Calculated properties

| Compound | Space group | Case | Functional | Remark | Result |
|---|---|---|---|---|---|
| monoclinic HfO2 | P21/c | Ca on Hf's site next to Zr on Hf's site, charge -1, spin 1/2, about C1 symmetry, nucleus: O with 1 O at 2.13 Å and 4 Hf at 2.21 to 2.34 Å, 2.13 Å from the atom with the most spin | DFT-HSE06 | this charge is never the stable one | ¹⁷O isotropic hyperfine coupling constant -70.9 MHz; anisotropic ¹⁷O hyperfine coupling constant b (A∥ = a + 2b) -57.2 MHz; ¹⁷O quadrupole coupling constant -5.59 MHz; asymmetry parameter η 0.06; integrated spin magnetization in the atom's Voronoi volume 0.348 electrons; s-projected spin magnetization within the atom's PAW sphere 0.011 electrons |
| Pca2_1 Hf0.5Zr0.5O2 (100) slab in vacuum (6 cation layers) | - | spontaneous polarization along c, alternate-plane Hf/Zr ordering, 1×2 surface cell, unterminated, 2 In_Hf and 1 V_O in a 51 Å² cell, dopants in the central cation layers | r²SCAN+rVV10 | not checked against measurements; the doped film is only metastable; includes a rearrangement of a face | In solution energy with bixbyite In2O3 as the In source and monoclinic HfO2 as the sink 0.797 eV per In |
| Si(100)-(2×1) surface made up of H–Si–Si–NH2 dimers with all NH2 groups on one side of the row | - | band of the antisymmetric N-H stretch of NH2 bonded to Si (2 modes per cell) at the reacting site before the step N-H* + Hf(NEtMe)4 → N-Hf(NEtMe)3* + HNEtMe, computational cell 1.2 nm² in area | rev-vdW-DF2 | not checked against measurements | IR intensity per cell from the dynamic dipole normal to the surface 1.8 km/mol |
| gallium arsenide | - | carbon–vacancy complex (C_As–V_As), total spin moment of 1 μB in the -1 charge state and 0 μB in the -2 charge state | DD-r²SCAN | one charge is never the lowest (negative U); the pair isn't bound at some charges; one vibration describes it poorly; such values missed their lab check | Huang–Rhys factor for lattice relaxation after the charge-state change -2 → -1, evaluated in charge state -1 64; effective phonon energy ħΩ in charge state -1, along the -1/-2 configuration coordinate 11 meV; Huang–Rhys factor for lattice relaxation after the charge-state change -1 → -2, evaluated in charge state -2 34; effective phonon energy ħΩ in charge state -2, along the -1/-2 configuration coordinate 12 meV |
| amorphous oxide with a metal composition of In:Ga:Zn = 5:1:6 | - | In atom (bonded to 6 O at 2.09 to 2.35 Å), quenched, defect-free, sample ID 5 | DFT-r2SCAN | such values missed their lab check, which had only other elements; a learned potential made the glass | ¹¹⁵In NQCC (C_Q) -163 MHz; electric field gradient asymmetry parameter 0.63 |
| monoclinic (P21/c) Hf0.5Zr0.5O2 with Sc on 6.25% of cation sites and Cl on 3.12% of anion sites | - | no applied stress, one SQS realization with cell contents Hf15Zr15Sc2O62Cl2 | r²SCAN+rVV10 | - | mean static dielectric constant at fixed strain 19.1; lowest principal low-frequency permittivity at constant strain, electronic plus ionic 16.0; ε_2^S (static, ε_1^S ≤ ε_2^S ≤ ε_3^S, principal values) 20.1; highest principal static relative permittivity at constant strain 21.2 |
| gaseous SiH3(NiPr2) | - | name: (diisopropylamino)silane (DIPAS) | binary-encounter-Bethe (BEB) theory on G0W0 levels//ωB97X-D3(BJ) | this method missed its lab check | maximum of the total ionization cross section σ_ion(E) for electron collisions 24.4 Å² |
| amorphous oxide with a metal composition of In:Ga:Zn = 1:3:2 | - | O atom (bonded to 1 In and 2 Ga; 2.94 Å from the defect) (the higher in shift of 2 such) at interstitial H (charge -1; as H on metal; nearest metals Ga at 1.8 Å, In at 1.9 Å, Ga at 3.1 Å, Ga at 3.3 Å and Ga at 3.3 Å) | DFT-r2SCAN | not checked against measurements; a learned potential made the glass; usually not the lowest form at this charge; includes a lasting rearrangement of the glass; without the cell's charged background, about 0.2 eV higher per unit of positive charge; with the core hole its sign may differ | initial-state ΔBE(O 1s) vs. the O mean in the defect-free film 0.09 eV; initial-state O 1s core-level shift (CLS) from the same atom's binding energy in the pristine structure 0.28 eV |
| bare Pnma-NiSi(010) (shortest cell edge along b) | - | Co atom (bonded to 4 C and Co) of intact adsorbed dicobalt hexacarbonyl tert-butylacetylene, at a coverage of 0.44/nm² | r²SCAN+rVV10 | the thin slab distorts; the surface is metastable, as it has a lower form; partly dissociated, with a bond stretched by over 18%; a bond of the surface opens | shortest Co–C bond 1.74 Å; maximum bond distance r_max(Co–C) 2.03 Å; Co–Co bond length 2.61 Å; vertical offset Δz from the highest non-H atom of the pre-adsorption surface 2.5 Å |
| SiO2/GaN stack with interfaces on the polar GaN faces | - | Si atom (bonded to 4 O at 1.58 to 1.69 Å; 2.3 Å from the defect's centre; 2.4 Å into the amorphous SiO2 from the interface at the N face (000-1) of GaN) at interstitial H (charge +1; 3.4 Å into the amorphous SiO2 from the interface at the N face (000-1) of GaN) in a stack | HSE06 ΔSCF | atoms' shifts narrowly missed their lab check; one small model of the interface; the frozen core made Si's shifts 12% too large in test molecules | silicon 2p binding energy minus its average over the interior of the amorphous SiO2 lacking the defect 0.74 eV |
| Cu_Ga near the a-Al2O3/a-InGaZnO4 interface | - | a-InGaZnO4 side, 0.5 Å from interface 2, site with 5 O nearest neighbors | DFT-HSE06 | one site in one model | net spin polarization N↑ − N↓ in charge state 0 0.00 μ_B; nearest-neighbor distance of the Cu atom, to O, charge state 0 1.776 Å; IAO atomic charge of Cu for the defect in charge state 0 1.42 e |
| K at an Cu site in a-Cu50Ta50 | - | site-averaged | DFT-r2SCAN | not checked against measurements; a learned potential made the glass; some hops differ from the host atom's; only 2 sites gave a value; sites were chosen for an easy hop of the host's atom | dopant–vacancy pair binding energy, adjacent Cu vacancy, positive if attractive 0.84 eV |
| H in place of one Ni atom in the top plane of the Ni-terminated δ-Ni2Si(100) surface | - | axes b < a < c, H sits at the side of the vacancy, whose formation is included | BEEF-vdW on rescaled rev-vdW-DF2 geometries | the same calculation in rev-vdW-DF2 missed its lab check on pure metals | E_segr from a like site at 4.4 Å depth to this site (negative if exothermic) -1.54 eV |
| W(CH3)(CH)/W(110) | - | - | rev-vdW-DF2 | - | shortest adsorbate-surface W-W bond length 2.48 Å; minimum adsorbate–surface C–W distance 2.17 Å; minimum adsorbate–surface H–W distance 2.15 Å; largest W-C bond length inside the adsorbate 2.15 Å; largest C-H bond length inside the adsorbate 1.14 Å |
| amorphous oxide with a metal composition of In:Ga:Zn = 2:1:2 | - | Ga atom (bonded to 4 O; 3.60 Å from the defect) at an O vacancy with one H 2.3 Å away (charge -1; as H on metal; the missing O was bonded to 2 In and 1 Zn; the metals nearest to the vacant site are In at 1.6 Å, In at 1.8 Å, Zn at 2.3 Å, Zn at 2.8 Å and Zn at 3.3 Å) | LAK on r²SCAN geometries | such values missed their lab check; a learned potential made the glass; metals trap two of the electrons, and in HSE06 such forms are almost never as stable as charge +1 | NQCC C_Q for Ga-71 30.2 MHz |
| 3R-molybdenum disulfide | R3m, #160 | substitutional potassium impurity at the molybdenum site | DD-RSH-CAM | - | (0/-) thermodynamic transition level above the valence band edge 0.02 eV; (0/-) thermodynamic transition level below the conduction band edge 1.31 eV; (-/2-) thermodynamic transition level above the valence band edge 0.70 eV; (-/2-) thermodynamic transition level below the conduction band edge 0.62 eV |